DFT results

- monoclinic AlCo₃Ni₄ (P2/m, no. 10): EAM (force field) average volume per atom 11.5 Å3/atom
- tetragonal Al₈Ni₃Rh₃Ru₂ (P4/mmm, no. 123): BEEF-vdW average volume per atom 13.1 Å3/atom
- orthorhombic boron monosulfide (Fmm2, no. 42), in the BSe lattice: rev-vdW-DF2 calculated bandgap energy 1.59 eV [expt.: BS (rhombohedral (r-BS), R-3m): optical gap 3.1 eV (powder, absorption onset at 400 nm, p-type, UV-vis absorption)]
- Gd3AlO (P-4m2), at 1.5 GPa: DFT (PBEsol) average volume per atom 20.8 Å3/atom
- monoclinic ordered Nb₀.₃Ta₀.₇ (C2/m, no. 12): r2SCAN meta-GGA DOS near EF (about ±0.2 eV) 1.346 states/eV per atom
- La2GeBr2 (P-3m1): RPA@r2SCAN (remark: doubtful: it includes the strain energy of another functional's geometry) formation enthalpy -1.70 eV/atom
- monoclinic Bi₄S₇Sn (Cm, no. 8), uniaxial [100] strain of -3%: DFT (PBEsol) elastic strain energy 2.139 meV atom⁻¹, σ (uniaxial, tension positive) -0.989 GPa
- SrCaLu4O8 (Amm2): SevenNet-l3i5 (machine-learned potential) bulk modulus 125 GPa